DFT results

PET-OMAD-S (machine-learned potential) run on HfZr3AlN3 [P-6m2] finished: heat of formation = -1.61 eV/atom
WC run on ordered Ge0.2Si0.8C [R3m, no. 160] (remark: doubtful: it includes the strain energy of another functional's geometry) finished: heat of formation = -0.12 eV/atom
vdW-DF-cx run on Al4GaB7N12 [P3m1] (remark: doubtful: it includes the strain energy of another functional's geometry) finished: heat of formation = -1.21 eV/atom
rSCAN run on TiV3O8 [P2/m] (remark: doubtful: it includes the strain energy of another functional's geometry) finished: heat of formation = -2.84 eV/atom